DFT results

Task: estimate the DFT-r2SCAN result for an O vacancy with added H near the interface of amorphous HfO2 on amorphous InGa3Zn2O8 (0.7 Å into the amorphous InGa3Zn2O8 from interface 2) (remark: one site in one model; one charge is only metastable; the glass itself may hold the carrier; the passivant doesn't stay bonded at the defect; a nearby site is lower; a lower state of another sort isn't counted; includes a wider rearrangement of the stack; its depth differs with its charge; the same calculation in HSE06 missed its lab check).
Answer: thermodynamic charge-state transition energy (+3/+1) measured from the valence band top of amorphous InGa3Zn2O8 1.94 eV

Q: What does PBE0-D3(BJ) give for gaseous Co(CO)2(NO)(NMe3)?
A: The distance from the central Co to the ligand C atom is 1.794 Å, the shortest centre–ligand Co–N bond length is 1.686 Å, the longest Co–N coordination distance at the Co center is 2.117 Å, the q_IAO of the central Co is 0.74 e and the central-atom Co charge from Bader charge analysis is 0.79 e.